DFT results

Ca2CdBi2 intermetallic in Cmc21, #36, (100) facet, 9.5 Å thin film by HSE -> electron affinity (EA) 3.51 eV
AcOH (10-10) surface in R-3m, #166, 4.8 Å thin film by GGA-PBEsol -> electron affinity (EA) 2.11 eV
Li2BaSiTe4 (100) surface in I-42m, #121, 7.5 Å thin film by HSE -> electron affinity (EA) 3.65 eV
platinum disulphide (PtS2) in P63mc, #186, atomically thin sheet, 4 monolayers by r2SCAN+D3(BJ) (remark: doubtful) -> electron affinity (EA) 5.03 eV
RbLiGeF6 (11-20) surface in P312, #149, 10.4 Å thin film by PBEsol+D3 -> electron affinity (EA) 3.43 eV
chalcopyrite cadmium silicon diphosphide (110) surface, 14.0 Å thin film by GGA-PBEsol -> electron affinity (EA) 4.43 eV
Al5NAs4 (010) surface in Cm, #8, 5.8 Å thin film by DFT-LDA -> electron affinity (EA) 4.84 eV
Sr2ZnPBi (010) surface in P21/m, #11, 8.9 Å thin film by PBEsol+D3(BJ) -> electron affinity (EA) 3.26 eV
B1 silver monochloride (001) surface, 16.3 Å thin film by GGA-PBEsol -> electron affinity (EA) 4.55 eV [measured: AgCl (Fm-3m): electron affinity = 3 eV]
tungsten titanium vanadium oxide WTi2VO8 in Cmmm, #65, (100) facet, 9.8 Å thin film by r2SCAN+D3(BJ) (remark: not the ground state) -> electron affinity (EA) 5.00 eV
TlMnSbI6 in P312, (11-20) surface, 15.0 Å film by HISS -> electron affinity (EA) 3.62 eV
scandium indium zinc selenide ScInZnSe3 in Cmcm, #63, (110) facet, 11.2 Å thin film by vdW-DF -> electron affinity (EA) 3.41 eV